DFT results

cubic CaF$_{2}$ (space group #225), Re$_{\mathrm{Ca}}$ center, under the most favourable growth conditions for the dopant, Δμ_Re = 0 eV and Δμ_Ca = -6.83 eV relative to the elemental phases
functional: r2SCAN with HSE06 band edges
remark: the defect may not keep this charge in a larger cell; an unsure finite-size correction; not checked against measurements
formation energy with Fermi level at valence band top (charge -5): 47.47 eV

rhombohedral LaAlO3 (space group R-3c), interstitial As, in the growth that favours it most, with chemical potentials relative to the elements of 0 eV for As
functional: r2SCAN with HSE06 band edges
remark: a lower state may be missing; not checked against measurements
formation energy with Fermi level at valence band top (charge +3): 1.11 eV
formation energy with Fermi level at valence band top (charge +2): 3.67 eV
formation energy with Fermi level at valence band top (charge +1): 6.01 eV
formation energy with Fermi level at valence band top (charge -1): 13.92 eV
formation energy with Fermi level in mid gap: 8.67 eV

cubic Ga$_{7}$AlAs$_{8}$ (space group #216), Sn$_{\mathrm{Al}}$ center, chemically ordered alloy, growth conditions giving the lowest formation energy, Δμ(Sn) = 0 eV, Δμ(Al) = -1.1 eV with respect to elemental Sn and Al
functional: r2SCAN with HSE06 band edges
remark: not checked against measurements
formation energy with Fermi level at valence band top (charge +1): -0.50 eV
formation energy with Fermi level at valence band top (charge -1): 3.17 eV
formation energy with Fermi level in mid gap: 0.24 eV

normal spinel MgAl$_{2}$O$_{4}$, P$_{\mathrm{Mg}}$ center, under the most favourable growth conditions for the dopant, Δμ_P = 0 eV and Δμ_Mg = -2.57 eV relative to the elemental phases
functional: r2SCAN with HSE06 band edges
remark: an unsure finite-size correction; not checked against measurements
formation energy with Fermi level at valence band top (charge +3): -8.79 eV
formation energy with Fermi level in mid gap: 1.99 eV

Ga3AlP4 (space group P-43m), Ir on Ga's site, an ordered alloy, in the growth that favours it most, with chemical potentials relative to the elements of -1.21 eV for Ir and -0.42 eV for Ga
functional: r2SCAN with HSE06 band edges
remark: not checked against measurements
formation energy with Fermi level at valence band top (charge +2): 1.77 eV
formation energy with Fermi level at valence band top (charge -1): 4.16 eV
formation energy with Fermi level at valence band top (charge -2): 6.25 eV
formation energy with Fermi level at valence band top (charge -3): 8.86 eV

wurtzite CdS (space group P63mc), Ir on Cd's site, in the growth that favours it most, with chemical potentials relative to the elements of 0 eV for Ir and -0.7 eV for Cd
functional: r2SCAN+rVV10 with HSE06 band edges
remark: an unsure finite-size correction; not checked against measurements
formation energy with Fermi level at valence band top (charge +3): 1.20 eV

cristobalite-like GeSe2 (space group I-42d), Pt on Ge's site, in the growth that favours it most, with chemical potentials relative to the elements of -1.09 eV for Pt and -0.67 eV for Ge
functional: r2SCAN+rVV10 with HSE06 band edges
remark: not checked against measurements
formation energy with Fermi level at valence band top (charge +2): 1.98 eV
formation energy with Fermi level at valence band top (charge -1): 3.35 eV
formation energy with Fermi level at valence band top (charge -2): 5.08 eV
formation energy with Fermi level at valence band top (charge -3): 7.16 eV
formation energy with Fermi level in mid gap: 2.16 eV

cubic In$_{3}$AlAs$_{4}$ (space group #215), Ag$_{\mathrm{Al}}$ center, chemically ordered alloy, growth conditions giving the lowest formation energy, Δμ(Ag) = 0 eV, Δμ(Al) = -1.22 eV with respect to elemental Ag and Al
functional: r2SCAN+rVV10 with HSE06 band edges
remark: not converged with the cell's size; not checked against measurements
formation energy with Fermi level at valence band top (charge 0): 1.99 eV

rhombohedral Bi$_{2}$Se$_{3}$, Al on the Bi site, under the most favourable growth conditions for the dopant, Δμ_Al = -2.26 eV and Δμ_Bi = -0.88 eV relative to the elemental phases
functional: r2SCAN+rVV10 with HSE06 band edges
remark: not checked against measurements
formation energy with Fermi level at valence band top (charge 0): 0.55 eV
formation energy with Fermi level in mid gap: 0.55 eV

wurtzite BeO, Pt$_{\mathrm{i}}$ center, best-case growth conditions for incorporation, μ_Pt = 0 eV with the elemental standard state as zero
functional: r2SCAN with HSE06 band edges
remark: a lower state may be missing; an unsure finite-size correction; not checked against measurements
formation energy with Fermi level at valence band top (charge +4): 1.26 eV
formation energy with Fermi level at valence band top (charge +3): 3.27 eV
formation energy with Fermi level at valence band top (charge +2): 5.54 eV
formation energy with Fermi level at valence band top (charge -3): 34.59 eV
formation energy with Fermi level at valence band top (charge -4): 43.39 eV

luzonite Ga3AlAs4 (space group P-43m), Y on Al's site, an ordered alloy, in the growth that favours it most, with chemical potentials relative to the elements of -2.73 eV for Y and -0.34 eV for Al
functional: r2SCAN with HSE06 band edges
remark: not checked against measurements
formation energy with Fermi level at valence band top (charge 0): 2.36 eV
formation energy with Fermi level in mid gap: 2.36 eV

CuAu-ordered GaAlAs$_{2}$ (space group #115), Rh$_{\mathrm{Al}}$ center, chemically ordered alloy, growth conditions giving the lowest formation energy, Δμ(Rh) = -1.3 eV, Δμ(Al) = -1.03 eV with respect to elemental Rh and Al
functional: r2SCAN with HSE06 band edges
remark: the defect may not keep this charge in a larger cell; not checked against measurements
formation energy with Fermi level at valence band top (charge -3): 7.83 eV

B1 PbS, As$_{\mathrm{Pb}}$ center, under the most favourable growth conditions for the dopant, Δμ_As = 0 eV and Δμ_Pb = -1 eV relative to the elemental phases
functional: r2SCAN+rVV10 with HSE06 band edges
remark: not checked against measurements
formation energy with Fermi level at valence band top (charge +1): 0.27 eV
formation energy with Fermi level at valence band top (charge -1): 2.23 eV
formation energy with Fermi level in mid gap: 0.68 eV

cubic InAl$_{3}$P$_{4}$ (space group #215), Ce$_{\mathrm{Al}}$ center, chemically ordered alloy, growth conditions giving the lowest formation energy, Δμ(Ce) = -2.81 eV, Δμ(Al) = -0.74 eV with respect to elemental Ce and Al
functional: r2SCAN with HSE06 band edges
remark: not converged with the cell's size; not checked against measurements
formation energy with Fermi level at valence band top (charge -1): 5.06 eV

InAl3As4 (space group P-43m), Be on Al's site, an ordered alloy, in the growth that favours it most, with chemical potentials relative to the elements of -0.1 eV for Be and -0.94 eV for Al
functional: r2SCAN with HSE06 band edges
remark: not checked against measurements
formation energy with Fermi level at valence band top (charge -1): 1.07 eV
formation energy with Fermi level in mid gap: -0.01 eV

α-Ge, substitutional Ce, chemical potentials referenced to the elemental phases
functional: HSE06
remark: an unsure finite-size correction; not converged with the cell's size; a hybrid suits this metal reservoir poorly; not checked against measurements
formation energy with Fermi level at valence band top (charge +1): 0.80 eV
formation energy with Fermi level at valence band top (charge 0): 0.87 eV

tetragonal InAlP$_{2}$ (space group #115), Mo$_{\mathrm{i}}$ center, best-case growth conditions for incorporation, μ_Mo = -0.66 eV with the elemental standard state as zero
functional: r2SCAN with HSE06 band edges
remark: a lower state may be missing; the defect may not keep this charge in a larger cell; an unsure finite-size correction; not checked against measurements
formation energy with Fermi level at valence band top (charge +5): 3.06 eV
formation energy with Fermi level at valence band top (charge +4): 2.33 eV

zinc-blende GaSb (space group #216), K$_{\mathrm{i}}$ center, best-case growth conditions for incorporation, μ_K = -1.03 eV with the elemental standard state as zero
functional: r2SCAN+rVV10 with HSE06 band edges
remark: an unsure finite-size correction; a lower state may be missing; not checked against measurements
formation energy with Fermi level at valence band top (charge +1): 1.75 eV
formation energy with Fermi level in mid gap: 2.19 eV

tetragonal BaTiO$_{3}$, Pb$_{\mathrm{Ba}}$ center, under the most favourable growth conditions for the dopant, Δμ_Pb = 0 eV and Δμ_Ba = -4.29 eV relative to the elemental phases
functional: r2SCAN with HSE06 band edges
remark: the perfect host is probably unstable at 0 K; not checked against measurements
formation energy with Fermi level at valence band top (charge 0): 0.05 eV
formation energy with Fermi level in mid gap: 0.05 eV

zircon-type HfSiO$_{4}$, Er$_{\mathrm{Si}}$ center, under the most favourable growth conditions for the dopant, Δμ_Er = -8.2 eV and Δμ_Si = -7.1 eV relative to the elemental phases
functional: r2SCAN with HSE06 band edges
remark: not converged with the cell's size; the guest's 4f shell is frozen; not checked against measurements
formation energy with Fermi level at valence band top (charge +3): 2.82 eV
formation energy with Fermi level at valence band top (charge +2): 3.21 eV
formation energy with Fermi level at valence band top (charge -1): 7.50 eV
formation energy with Fermi level in mid gap: 3.88 eV

monoclinic Al$_{7}$BN$_{8}$ (space group #8), Pt$_{\mathrm{B}}$ center, chemically ordered alloy, elemental reservoirs (Δμ$_{i}$ = 0 for all species)
functional: HSE06
remark: a hybrid suits this metal reservoir poorly; not checked against measurements
formation energy with Fermi level at valence band top (charge -2): 9.71 eV
formation energy with Fermi level at valence band top (charge -3): 13.63 eV

cubic MgZn$_{3}$Se$_{4}$ (space group #215), W$_{\mathrm{Zn}}$ center, chemically ordered alloy, growth conditions giving the lowest formation energy, Δμ(W) = 0 eV, Δμ(Zn) = -0.79 eV with respect to elemental W and Zn
functional: r2SCAN with HSE06 band edges
remark: an unsure finite-size correction; not checked against measurements
formation energy with Fermi level at valence band top (charge +4): 0.99 eV
formation energy with Fermi level at valence band top (charge +3): 0.69 eV

HfZrO$_{4}$ (space group #4), Cr$_{\mathrm{i}}$ center, ordered alloy, under the most favorable growth conditions for the defect, Δμ_Cr = 0 eV relative to the elemental phase
functional: r2SCAN with HSE06 band edges
remark: a lower state may be missing; an unsure finite-size correction; not checked against measurements
formation energy with Fermi level at valence band top (charge +5): -8.78 eV
formation energy with Fermi level at valence band top (charge +4): -8.05 eV

monoclinic WO$_{3}$ (space group #14), Fe$_{\mathrm{i}}$ center, best-case growth conditions for incorporation, μ_Fe = -0.79 eV with the elemental standard state as zero
functional: r2SCAN with HSE06 band edges
remark: a lower state may be missing; not checked against measurements
formation energy with Fermi level at valence band top (charge +4): -8.29 eV
formation energy with Fermi level at valence band top (charge +3): -7.45 eV
formation energy with Fermi level at valence band top (charge +2): -4.94 eV
formation energy with Fermi level in mid gap: -2.79 eV